aqueous Ga(OH)2(H2O)-OGa(OH)2(H2O) + NH3 reaction (Ga–O cleavage, Ga2O3 cluster model), 3 added explicit waters, c(etchant) = 1 mol/L, via initial addition of the new group to the metal | LC-ωPBE-D3(BJ)/SMD//B3LYP-D4 (remark: this method missed its lab check; includes the metal's uptake of water; the metal may hold too few waters; forms with a further bridge, which can be much lower, were left out) | free energy of the second transition state (Ga–O bond breaking) relative to the isolated reactants at 25 °C 5.8 kJ/mol
unmodified rhenium (0001), ordered monolayer of the carboxylic acid C13H26O2 (R-COOH → RCOO* + ½ H2, R = dodecyl), areal density 4.36 nm⁻², 2-molecule supercell | r2SCAN+rVV10 on rev-vdW-DF2 geometries (remark: not checked against measurements) | reaction energy per molecule relative to the uncoated surface and gas-phase molecules (negative = favorable) -2.54 eV | substrate workfunction (WF) before SAM deposition 5.17 eV
indium zinc oxide (amorphous, 5 In per 1 Zn), Zn atom (bonded to 4 O; 3.84 Å from the defect) at an O vacancy holding one H (charge -1; as H on metal; the missing O was bonded to 4 In; nearest metals In at 1.9 Å, In at 2.0 Å, In at 2.3 Å, In at 2.9 Å and Zn at 3.7 Å) | LAK on r2SCAN geometries (remark: such values missed their lab check; a learned potential made the glass; it may ionize in a larger cell; metals trap two of the electrons, and in HSE06 such forms are almost never as stable as charge +1) | zinc-67 quadrupolar coupling C_Q 24.1 MHz
alpha-aluminum oxide, point defect C_O, total spin moment of 2 μB in the 0 charge state and 1 μB in the -1 charge state | r2SCAN + one-dimensional multiphonon theory with HSE06 coupling (remark: other routes probably dominate; such values missed their lab check badly, and real capture can be far faster) | hole capture cross section by direct multiphonon emission at 300 K for the defect in charge state -1 8e-22 cm²